Computed values

Within r²SCAN+rVV10, a neutral bismuth vacancy in tetragonal Y2Bi4O8Te (P4/mmm) (remark: unsure) is found to have a change of the net moment by a vacancy of 0.00 μB.
Within r²SCAN+rVV10, a neutral Ag vacancy in Cs2AgVTeS3 (Cc) is found to have a change of the net moment by a vacancy of 0.00 μB.
Within r²SCAN+rVV10, a neutral tellurium vacancy in orthorhombic KY2AgTe4 (Cmcm) is found to have a change of the net moment by a vacancy of 0.00 μB.
Within r2SCAN, a neutral cobalt vacancy in tetragonal VCoPt2 (I4/mmm) is found to have a change of the net moment by a vacancy of 2.77 μB.
Within r2SCAN, a neutral copper vacancy in monoclinic ScZr4Ir2Cu3Sn5 (C2) is found to have a change of the net moment by a vacancy of 0.00 μB.
Within r²SCAN+rVV10, a neutral Ge vacancy in Bi4GeTe7 (P-3m1) is found to have a change of the net moment by a vacancy of 0.00 μB.
A neutral O vacancy in Ag2Co2O7 (Fd-3m) was studied in r2SCAN, where its change of the net moment by a vacancy equals 2.68 μB.
Within r2SCAN, a neutral germanium vacancy in tetragonal ordered GeTe0.2S1.8 (P-4) is found to have a change of the net moment by a vacancy of 0.00 μB.
Within r2SCAN, a neutral nitrogen vacancy in monoclinic CaBe8N6 (C2/m) is found to have a change of the net moment by a vacancy of 0.00 μB.
Within r²SCAN+rVV10, a neutral lithium vacancy in tetragonal LiAl5Te4 (I-4) is found to have a change of the net moment by a vacancy of 0.00 μB.
Within r2SCAN, a neutral Pd vacancy in Fe3Pd5 (Cmmm) is found to have a change of the net moment by a vacancy of -0.35 μB.
A neutral indium vacancy in rhombohedral In2Ti4N3 (R-3m) was studied in LDA, where its change of the net moment by a vacancy equals 0.00 μB.